Q: What does r2SCAN+U give for Eu₂Cr₂O₇ (C2/m)?
A: The resistivity times mean free path along worst axis is 99.0 ×10⁻¹⁶ Ω m² and the spin polarisation of current is 100 %.

Q: What does r²SCAN give for Mg₇In₃ (C2/m)?
A: The resistivity times mean free path along worst axis is 12.0 ×10⁻¹⁶ Ω m².

Task: estimate the r²SCAN result for Nb8Zn (I4/mmm).
Answer: resistivity times mean free path along worst axis 14.5 ×10⁻¹⁶ Ω m²

Q: What does r²SCAN give for Ti₄SiB (P4/mcc)?
A: The resistivity times mean free path along worst axis is 16.3 ×10⁻¹⁶ Ω m².

Task: estimate the r²SCAN result for ScMg₂Ga₆ (P6/mmm).
Answer: resistivity times mean free path along worst axis 11.9 ×10⁻¹⁶ Ω m²

Task: estimate the r²SCAN result for Nb₈Ga (Fmmm).
Answer: resistivity times mean free path along worst axis 15.3 ×10⁻¹⁶ Ω m²

Q: What does r²SCAN give for Pd₆PtIn (C2/m)?
A: The resistivity times mean free path along worst axis is 15.0 ×10⁻¹⁶ Ω m².

Task: estimate the r²SCAN result for La₂AgGa₄Al₃ (P-4m2).
Answer: resistivity times mean free path along worst axis 56.4 ×10⁻¹⁶ Ω m²

Task: estimate the r²SCAN result for SrPt₂O₄ (I4₁/a).
Answer: resistivity times mean free path along worst axis 26.5 ×10⁻¹⁶ Ω m²

Task: estimate the r²SCAN result for TiIr (Amm2).
Answer: resistivity times mean free path along worst axis 15.1 ×10⁻¹⁶ Ω m²

Q: What does r²SCAN give for V₂Rh₃Pt₃ (Pmmm)?
A: The resistivity times mean free path along worst axis is 8.69 ×10⁻¹⁶ Ω m² and the spin polarisation of current is 12 %.

Task: estimate the r²SCAN result for HfZrPt4Al2 (P-6m2).
Answer: resistivity times mean free path along worst axis 28.1 ×10⁻¹⁶ Ω m²

Task: estimate the r²SCAN result for CaMgPd (P-62m).
Answer: resistivity times mean free path along worst axis 19.3 ×10⁻¹⁶ Ω m²

Task: estimate the r²SCAN result for CeRuSi₃ (I4mm).
Answer: resistivity times mean free path along worst axis 25.8 ×10⁻¹⁶ Ω m²

Q: What does r²SCAN give for Sc5Ni2Ga5 (C2/m)?
A: The resistivity times mean free path along worst axis is 21.2 ×10⁻¹⁶ Ω m².

Task: estimate the r²SCAN result for MoCo₂Zn₂ (Cmmm).
Answer: resistivity times mean free path along worst axis 40.3 ×10⁻¹⁶ Ω m²

Q: What does r²SCAN give for Ti₂Ru₃Si (Cmmm)?
A: The resistivity times mean free path along worst axis is 51.5 ×10⁻¹⁶ Ω m².

Task: estimate the r²SCAN result for CaLaAg (P-62m).
Answer: resistivity times mean free path along worst axis 39.0 ×10⁻¹⁶ Ω m² and spin polarisation of current 15 %

Task: estimate the r²SCAN result for ScRh2In (P4/mmm).
Answer: resistivity times mean free path along worst axis 57.7 ×10⁻¹⁶ Ω m²

Q: What does r²SCAN give for HfZr2NbN (P4/mmm)?
A: The resistivity times mean free path along worst axis is 12.0 ×10⁻¹⁶ Ω m².

Task: estimate the r2SCAN+U result for Fe₃V(PO₄)₆ (R3).
Answer: resistivity times mean free path along worst axis 284 ×10⁻¹⁶ Ω m² and spin polarisation of current -100 %

Task: estimate the r²SCAN result for Mg₃Ag₃Au₂ (Pmmm).
Answer: resistivity times mean free path along worst axis 10.6 ×10⁻¹⁶ Ω m²

Q: What does r²SCAN give for HfTiTaNb (P4mm)?
A: The resistivity times mean free path along worst axis is 13.8 ×10⁻¹⁶ Ω m².

Task: estimate the r²SCAN result for Sc₃Ru₃BP₂ (P-62m).
Answer: resistivity times mean free path along worst axis 198 ×10⁻¹⁶ Ω m²